LiVCl3 (C2/m); r2SCAN+U+rVV10; atomic volume 20.7 Å3/atom
ZrP2S6 (P42/m); r2SCAN+D4; atomic volume 23.8 Å3/atom
Ca2YF7 (I4/mmm); HSE06 hybrid DFT; calculated bandgap 7.46 eV
Ba4P2O (I4/mmm); r2SCAN meta-GGA; formation energy -1.68 eV/atom
LiLuO2 (I41/amd), temperature: 300; self-consistent phonons (a learned potential corrected by PBEsol, on DFT's structure as the potential relaxed it when warm); lowest static phonon frequency in the superlattice at room temperature (SCPH, PBEsol-corrected potential) 47 1/cm; static SCPH frequency of the lowest cell-doubling mode at room temperature with a PBEsol-corrected potential 66 1/cm; static SCPH frequency of the lowest Γ-point optical mode at room temperature with a PBEsol-corrected potential 119 1/cm; σ^A (300 K, SCPH, PBEsol-corrected MLIP) 0.26; atomic volume at room temperature from SCPH with a PBEsol-corrected machine-learning potential 11.82 Å3/atom; vibrational free energy at room temperature (SCPH, PBEsol-corrected ML potential) 23.4 meV atom⁻¹
Mg5N2TeF2 (I4/mmm); r2SCAN+rVV10; atomic volume 15.3 Å3/atom
NaBaPdH3 (P63/mmc); DFT (PBE); volumetric mass density 4.55 g/cm3; atomisation energy per atom 2.67 eV/atom
Li6SrON2 (R-3m); r2SCAN meta-GGA; atomic volume 10.2 Å3/atom
MnRhPtZn (F-43m); r2SCAN meta-GGA; K_0 187 GPa
BaSrThO4 (Cmc21); r2SCAN meta-GGA; atomic volume 18.4 Å3/atom
BeNb2O4 (Pmc21); DFT (PBE); magnetic moment 0.00 μB/atom
Y4C3 (I-43d); diffusion Monte Carlo on cohesion (with LDA's fixed nodes); DMC cohesive energy 6.11 eV/atom
NbReO6 (P4mm); r2SCAN+rVV10; atomic volume 14.2 Å3/atom
K2ReH6 (Fm-3m); DFT (PBE); magnetic moment 0.00 μB/atom
CuAlSnSe4 (I-4); HSEsol; magnetic moment 0.00 μB/atom
Mn2OSe (P4/mmm); r2SCAN+rVV10; volumetric mass density 5.46 g/cm3; energy relative to the most stable decomposition products 76 meV atom⁻¹; atomisation energy per atom 4.47 eV/atom